Simulation summary

## gaseous WOCl4(OH2), name: aquatetrachlorooxotungsten
ωB97X-D3(BJ) results
minimum Cl-W-O angle: 79 deg
maximum Cl-W-O angle: 101 deg
O–W–O angle: 179 deg

## gaseous WOCl4(OH2)⁺, doublet, cation of: aquatetrachlorooxotungsten
ωB97X-D3(BJ) results
minimum Cl-W-O angle: 79 deg
maximum Cl-W-O angle: 100 deg
O–W–O angle: 176 deg